Computed values

crystal  case  method  remark  result
Si-C bond rupture in the SiF$_3$-C$_2$H$_5$ model cluster by OH⁻(aq), representing a pristine or plasma-processed low-k film  associative pathway, 3 additional explicit waters, etchant concentration 1 mol/L  DLPNO-CCSD(T)/CBS//B3LYP-D4 plus ωB97M-V/SMD solvation  this method missed its lab check; the change with temperature is unreliable  log10 of the per-bond transition state theory rate in s⁻¹ at 80 °C in 1 M etchant -9.5
wet-etch step in which H$_3$PO$_4$ in water breaks the Ge-O bond of the SiGe cluster model Ge(SiH$_3$)$_3$-OH  adduct-free direct pathway, 1 M etchant, 3 added explicit waters  r2SCAN-D4/SMD//B3LYP-D4  this method missed its lab check; the change with temperature is unreliable  log10 of the per-bond transition state theory rate in s⁻¹ at 80 °C in 1 M etchant 4.2; log10 of the per-bond transition state theory rate in s⁻¹ at 160 °C in 1 M etchant 3.8